Simulation summary

Within HISS+SOC, a (100)-oriented BiZrHf surface (space group Pnma) (thickness t = 11.2 Å) (remark: doubtful: it includes the strain energy of another functional's geometry) is found to have a surface energy γ of 1.82 J m⁻².
The Al_Si defect in Ti3SiO8 (space group P2/m) (1 out of 4) was studied in HSE06 (remark: doubtful: it includes the strain energy of another functional's geometry), where its substitutional energy equals 1.35 eV.